With r²SCAN+rVV10, we obtain for a surface Ni atom (bonded to 6 Si, and to Ti of the adsorbate; 1.5 Å below the adsorbate-free surface's top heavy atom; one of 2 alike) beside intact adsorbed TiI4 on clean (010)-oriented NiSi surface (Pnma convention, b shorter than a and c) (coverage 0.89 per nm²) (remark: the thin slab distorts; the surface is metastable, as it has a lower form; partly dissociated, with a bond stretched by over 18%; at best metastable, as a reacted form is lower) a shortest Ni–Si bond length of 2.30 Å, a largest bond length d(Ni–Si) of 2.48 Å and a Ni(surface)-Ti(adsorbate) bond distance of 3.16 Å.
Calculations on an O atom (bonded to 1 In, 2 Ga and 1 Zn; 3.52 Å from the defect) at interstitial H (charge +1; as a hydroxyl; nearest metals Ga at 2.4 Å, Ga at 2.4 Å, Ga at 2.8 Å, Zn at 3.0 Å and Ga at 3.1 Å) in amorphous phase of In-Ga-Zn-O with 1:4:1 cation stoichiometry with DFT (r2SCAN) (remark: not checked against measurements; a learned potential made the glass; without the cell's charged background, about 0.2 eV higher per unit of positive charge; with the core hole its sign may differ) yield an O 1s XPS binding energy shift (initial-state approximation) referenced to the mean of all O sites in the defect-free film of 0.49 eV and a defect-induced initial-state shift in the O 1s binding energy of the same atom of -0.09 eV.
With hybrid DFT (HSE06), we obtain for the F-F pair (F_O–F_O) in sapphire (aluminum oxide) (charge -1, spin 1/2, about C1 symmetry, nucleus: F with 3 Al at 1.83 to 2.11 Å and 1 F at 2.06 Å, part of the defect, 3.01 Å from the atom with the most spin) (remark: this charge is never the stable one; in a test radical the isotropic part was over 25% off the all-electron value) a ¹⁹F principal hyperfine coupling constant (smallest in magnitude) of 0.28 MHz, a ¹⁹F hyperfine A-tensor eigenvalue with the second-largest absolute value of -1.70 MHz, a largest-magnitude principal value of the ¹⁹F hyperfine tensor of -3.34 MHz and a core spin-polarization component of the ¹⁹F isotropic HFCC of -0.04 MHz.
With BEEF-vdW on rev-vdW-DF2 geometries, we obtain for an ordered monolayer of the carboxylic acid C9H18O2 (R-COOH → RCOO* + ½ H2, R = octyl) on bare tetragonal W2N(001), of the β-Mo2N type (3.64 molecules per nm², 2 per cell) (remark: not checked against measurements; the uncoated surface has a lower, rebuilt form) an average reaction energy per adsorbate (uncoated surface and gas as reference, negative = favourable) of -3.02 eV.
With r²SCAN+rVV10, we obtain for one triplet O2 molecule in amorphous Na2Si2O5 network (at one cell's bottleneck, in a ring of 4 Na, 2 Si and 6 O atoms, centred 1.42 Å from the nearest atom of the undisturbed glass, closest contact O to O 2.56 Å) (remark: a learned potential made the glass; bonds of the glass change; the search can miss sites where the gas takes an electron or reacts) a hop length of 6.2 Å, a maximum displacement of any glass atom between the initial and final states of the hop of 0.2 Å, a saddle-point energy of that single hop relative to its higher-energy endpoint (lower-precision settings) of 0.95 eV and an ETS − E(deeper site) for that single hop at coarser settings of 1.09 eV.
Calculations on a shorted capacitor of tetragonal (P4mm) PbTiO3 (001) on SrO-ended SrRuO3(001) and under Pt(001) (17 cation planes thick, ending in TiO2, cubic perovskite SrRuO3 and fcc Pt strained to fit the film, abrupt single-domain model, polarized away from the top interface, reached by spontaneous reversal from the opposite polarity, at the interface that the polarization points away from) with r²SCAN+rVV10 (remark: not checked against measurements; the film reconstructed here) yield a 2D density of O(film)···Pt(electrode) close contacts of 13.3 per nm², a shortest contact distance between film O and electrode Pt atoms of 2.09 Å, an average O–Pt contact length (O in the film, Pt in the electrode) of 2.09 Å, a 2D density of Ti(film)···Pt(electrode) close contacts of 26.6 per nm², a shortest contact distance between film Ti and electrode Pt atoms of 3.01 Å and an average Ti–Pt contact length (Ti in the film, Pt in the electrode) of 3.01 Å.
Calculations on the elementary step Si3H8(ads) + Cl(ads) → SiH3SiH2SiH2(ads) + HCl(ads) on CoSi(100) (Co/Si termination) precovered with 8.5 Cl atoms/nm² (1.17 nm² cell) with rev-vdW-DF2 (remark: this method missed its lab check on clean surfaces' barriers; the surface itself rearranges; it may split as it lands; the layer rearranges into a higher form than its reference, and a lower one may exist; the barrier may be too high, as the path starts above the reactants' lowest state) yield an E_act vs. separately adsorbed reactants of 1.96 eV.
Calculations on the band of the Hf-O stretch of OH bonded to Hf (the highest in wavenumber of 3 such; one mode per cell) at the reacting site after the step O-HfCl(OH)2* + H2O → O-Hf(OH)3* + HCl (earlier: HfCl4 binds at O-H and loses Cl as HCl, then H2O replaces the grafted group's Cl with OH, releasing HCl (twice)) on α-cristobalite SiO2(101) slab bearing 4.9 single silanols (≡Si-OH) per square nanometer of surface (1.6 nm² cell) with r²SCAN+rVV10 (remark: the product may have lower forms) yield an avg. bond length (stretching bonds) of 1.919 Å and a bond-parallel Cartesian force constant k∥ between the two bonded atoms of 24.9 eV/Å².
Calculations on a Ga atom (neighbours O at 1.84, 1.87, 1.87 and 1.89 Å; nearest metal Ga at 3.15 Å; 1.72 Å from the defect) at an O vacancy (charge +2; the missing O was bonded to 1 In and 2 Ga; nearest metals Ga at 1.7 Å, In at 2.4 Å, Ga at 2.9 Å, Ga at 3.0 Å and In at 3.4 Å) in amorphous phase of In-Ga-Zn-O with 3:2:1 cation stoichiometry with DFT (r2SCAN) (remark: such values missed their lab check; a learned potential made the glass; includes a lasting rearrangement of the glass; the sign means little, as η is near 1) yield a NQCC C_Q for Ga-71 of -9.4 MHz and an asymmetry parameter of the nuclear quadrupole interaction of 0.90.
With PBEsol on HSE06 geometries, we obtain for Hf on La's site next to a vacancy of La in hexagonal La2O3 in P-3m1 (charge -3, spin 1/2, about C1 symmetry, nucleus: La with 7 O at 2.39 to 2.74 Å, 3.88 Å from the atom with the most spin) (remark: not fully relaxed; probably depends on the cell's size) a Voronoi atomic spin population ρ of 0.097 electrons.
With binary-encounter-Bethe (BEB) theory on G0W0 levels//ωB97X-D3(BJ), we obtain for gaseous SiCl3 (name: silicon trichloride) (remark: not checked against measurements) a position of the maximum in the electron ionisation cross-section of 67 eV.
Calculations on the aqueous oxidation of the Si-Ge bond of SiH2-Ge on an edge of a ten-atom cage cut from silicon and capped with H, as on a (100) face, with Si elsewhere (a cluster model of SiGe) by H2O2 (3 further explicit waters, etchant at 1 mol/L, multistep oxidation) with ωB97M-V/SMD//B3LYP-D4 (remark: this method missed its lab check; ωB97M-V's barriers for Ge and SiGe are far above those from measured etch rates) yield a Gibbs free energy barrier at 25 °C (largest rise from the reactants or any preceding minimum) of 116.5 kJ mol⁻¹, a log10 of the reaction rate per bond in 1/s from the Eyring equation at 25 °C with 1 M etchant of -7.6 and a per-bond log_10(k_TST/L mol⁻¹ s⁻¹) at 25 °C in the dilute limit of -7.6.
With HSE06 on r²SCAN geometries, we obtain for an H atom (neighbours Zn at 1.82 Å (which has 3 O), In at 1.96 Å (4 O), Zn at 2.00 Å (3 O); nearest O at 2.63 and 2.84 Å) at interstitial H (charge -1; as H on metal; nearest metals Zn at 1.8 Å, In at 2.0 Å, Zn at 2.0 Å, Ga at 3.1 Å and Zn at 3.6 Å) in amorphous phase of In-Ga-Zn-O with 1:3:2 cation stoichiometry (remark: such values missed their lab check, which had only other elements; a learned potential made the glass; usually not the lowest form at this charge; includes a lasting rearrangement of the glass; the sign means little, as η is near 1) a ²H C_Q of 0.037 MHz and an asymmetry parameter of the nuclear quadrupole interaction of 0.96.
With DFT (r2SCAN), we obtain for Mg on Si's site next to Ti on Si's site in 4H-SiC in P63mc (4H polytype, charge 0, C1 symmetry, local vibrational mode: the 4th highest of 4, mostly of atoms other than the defect's Mg, in a phonon gap) (remark: the ground state's spin is unsure) a fraction of the mode's kinetic energy on a C atom 2.12 Å from the defect's Mg atom (largest fraction among 3 such atoms) of 0.43, a 2nd largest fractional contribution to the mode kinetic energy among the 3 C neighbours 2.12 Å away from the Mg of the defect of 0.07, a fraction of the mode's kinetic energy on a nearby Si atom of 0.07, a fractional contribution of the defect's magnesium atom to the kinetic energy of the mode of 0.02 and a mode KE fraction on one C at 2.12 Å from defect Mg (3rd highest of 3 values) of 0.02.
Calculations on an N atom (bonded to N and O) of intact adsorbed N2O on (001)-oriented monoclinic HfO2 after surface hydroxylation (7.6 × 10¹⁴ OH/cm² in bridging sites) (coverage 0.95 per nm²) with r²SCAN+rVV10 yield a nitrogen–nitrogen bond length of 1.12 Å, a bonded N–O distance of 1.19 Å and a vertical distance above the highest heavy atom of the adsorbate-free surface of 1.9 Å.
Calculations on Rh replacing Zn (Rh_Zn) in zinc oxide (charge +1, spin 1, about C3v symmetry, nucleus: Zn with 4 O at 1.96 to 1.97 Å, 3.34 Å from the atom with the most spin, mean of 6 alike) with DD-PBE0 on HSE06 geometries yield a ⁶⁷Zn quadrupolar coupling constant CQ of 6.20 MHz and a Voronoi atomic spin population ρ of 0.007 electrons.
With PBEsol on HSE06 geometries, we obtain for Ge on Ga's site next to Mn on Ga's site in wurtzite GaN in P63mc (charge +1, spin 2, about C1 symmetry, nucleus: Mn with 4 N at 1.92 to 2.08 Å, part of the defect and with the most spin) (remark: transition-metal guests' couplings missed their lab check; the orbital term is left out, and may be large) a ⁵⁵Mn isotropic hyperfine coupling constant of -80.1 MHz and a dipolar part T of the ⁵⁵Mn hyperfine interaction (A∥ = a_iso + 2T) of -23.9 MHz.
With B2GP-PLYP-D3(BJ)//ωB97X-D3(BJ), we obtain for the gas-phase dissociative ionization e⁻ + PtCl2(cod) → PtCl2⁺ + cod + 2 e⁻ (cod: 1,5-cyclooctadiene) (remark: not checked against measurements) a reaction threshold energy from thermochemistry at 0 K of 14.19 eV.
Calculations on the gas-phase ion-pair formation e⁻ + Si(OMe)3(dmae) → Si(OMe)2(dmae)⁺ + OCH3⁻ + e⁻ (dmae: 2-dimethylaminoethoxo) with PBE0-D3(BJ)//ωB97X-D3(BJ) (remark: not checked against measurements) yield a reaction threshold energy from thermochemistry at 0 K of 7.40 eV.
With DFT (r2SCAN), we obtain for W on Mg's site in MgAl2O4 spinel in Fd-3m a shortest W–O bond length, q = 0 of 1.94 Å, a W dopant offset from the lattice site at q = 0 of 0.33 Å, a shortest W–O bond length, q = -2 of 2.00 Å and a W dopant offset from the lattice site at q = -2 of 0.52 Å.
Calculations on the etch step (*Si)2(*SiH)SiH + F2(g) → (*Si)(*SiH)SiHF + *SiF (F2 breaking the Si-Si back bond; doped with As; As in place of a subsurface Si, two bonds from the site) on hydrogen-passivated Si(100)-2×1 surface with one hydrogen atom on each dimer atom (1.18 nm² cell) with HSE06-D3(BJ)//r²SCAN+rVV10 (remark: a state is metallic, and so sensitive to the k-mesh; its electronic state is in doubt; its k-points omit Γ, so the gap may be too wide) yield a theoretical gap between the highest occupied and lowest unoccupied levels of the thin slab before reaction, including surface states of 0.00 eV.
With DFT (r2SCAN), we obtain for Na replacing Al (Na_Al) in aluminum nitride (net spin 1 μB at charge -1 and 0 μB at charge -2) a mass-weighted structural difference ΔQ = (Σ mi ΔR_i²)^½ between charge states -1 and -2 of 0.95 amu^½ Å and a largest shift in atomic position between the relaxed -1 and -2 charge states of 0.09 Å.
Calculations on HfO2:(La,Nb) in the polar Pca2₁ phase, on 6.25% and 6.25% of cation sites respectively ((001) film at 0% biaxial strain, one quasi-random Hf28La2Nb2O64 cell, uniform polarization reversal with the polar and spacer layers swapping roles) with DFT (r2SCAN) (remark: not checked against measurements) yield an energy barrier to polarisation reversal, ΔEb of 53.2 meV per formula unit, a reaction energy of polarization switching, E_final − E_initial, without dopant rearrangement of -3.2 meV per formula unit and a spontaneous polarization Ps (half the switched charge along c) of 49.7 μC/cm2.
With PBE0-D3(BJ)/SMD//B3LYP-D4, we obtain for the wet-chemical oxidation of the silicon–tin bond in SiH3–SnH3 (SiGeSn cluster model) by aqueous peracetic acid (3 further explicit waters, etchant at 1 mol/L, an alternative to the lowest path found, one-step oxidation) (remark: this method missed its lab check) a Gibbs free energy barrier at 25 °C (largest rise from the reactants or any preceding minimum) of 93.7 kJ mol⁻¹.
Calculations on the reaction Si-CH3 + H2S → Si-SH + CH4 of one molecule with one Si-CH3 bond in porous OSG (SiCOH) network of composition Si27C18O45H54 with three Si atoms for every two methyl groups (at one 1.84 Å bond picked for a low transition state, with the attacked Si bonded to 3 O and 1 C, and the leaving C to 3 H and 1 Si at angles of 111°, 111° and 112° to the bond) with r²SCAN+rVV10 (remark: not checked against measurements; the glass is a bond-switching model) yield a pre-reactive complex energy relative to the separated reactants (free molecule and empty glass) of -0.33 eV.
With LAK on r²SCAN geometries, we obtain for a Zn atom (bonded to 4 O; 3.57 Å from the defect) at an O vacancy holding one H (charge +1; as H on metal; the missing O was bonded to 2 In and 2 Zn; nearest metals Zn at 1.9 Å, In at 2.1 Å, In at 2.2 Å, Zn at 2.3 Å and Zn at 3.0 Å) in amorphous In-Zn oxide (In:Zn = 1:1) (remark: such values missed their lab check; a learned potential made the glass) a ⁶⁷Zn quadrupolar coupling constant C_Q of 21.6 MHz.
Calculations on ZrO2:(La,V) in the polar Pca2₁ phase, on 3.12% and 3.12% of cation sites respectively (stress-free, one quasi-random Zr30LaVO64 cell) with hybrid DFT (HSE06) (remark: not checked against measurements) yield a theoretical Eg (counting any defect levels) of 3.53 eV.
With DFT (r2SCAN), we obtain for the V_Mo–P complex in molybdenum disilicide in #139 (P next to 7 Si and 1 Mo, including the vacancy's formation, P taken from PH3 with release of H2, removed Mo referred to the pure element) (remark: not checked against measurements; vacancy energies converge slowly with the cell's size in this crystal) a solution energy E_sol excluding zero-point energy of 5.91 eV and a ZPE-corrected solution energy of 5.72 eV.
Calculations on interstitial C close to the interface of a nitrided SiO2 layer on 4H-SiC(11-20) (7.3 Å into the 4H-SiC from interface 2, bonded to 1 C + 2 Si at charge +2, bonded to 1 C + 3 Si at charge -2) with DFT (r2SCAN) (remark: one site in one model; the same calculation in HSE06 missed its lab check) yield a defect level (+2/+1) above EV of 4H-SiC of 0.55 eV, a defect level (+1/0) above EV of 4H-SiC of 1.13 eV, a defect level (0/-1) above EV of 4H-SiC of 2.28 eV and a defect level (-1/-2) above EV of 4H-SiC of 2.44 eV.
With RPBE//r²SCAN+rVV10, we obtain for the etch step Cl2(g) → Cl (on 1 O and 1 Ti) + Cl (on 1 Ti), with the surface's Ti-O parted (Cl2 breaking its Cl-Cl bond) on pristine (001) facet of anatase TiO2 (1.28 nm² cell) (remark: not checked against measurements; the surface is metastable, as it has a lower form) an energy of reaction, separated reactants to product of -0.32 eV.
Calculations on the intermediate on the aqueous Br2 oxidation pathway for the Al-As bond of the AlCl2(H2O)-AsH2 cluster representing AlAs (3 further explicit waters, etchant at 1 mol/L, multistep oxidation; at this point: with the bond whole and no new group other than water on the metal after the oxidant has split) with ωB97M-V/SMD//B3LYP-D4 yield a WBI of the Al–As bond to the leaving group of 0.33, a q_IAO(central Al) of 1.13 e and an IAO atomic charge on the departing As atom of 0.44 e.
Calculations on the reaction Si3H8* → SiH3SiHSiH3* + H* on Si-terminated PtSi(011) (axes b < a < c) precovered with 6.3 Cl per nm² (1.58 nm² cell) with RPBE//rev-vdW-DF2 (remark: the surface itself rearranges; it binds differently on the clean surface) yield a coverage-induced shift of the transition-state energy from its clean-surface value, both relative to the gas phase of 1.60 eV.